DFT results

compound	space group	method	result
Ca4SO3	Pm-3m	GGA-PBE	hole mass (harmonic mean over directions) 0.727 m_e
TiTaC	P3m1	GGA-PBEsol	formation energy -0.65 eV per atom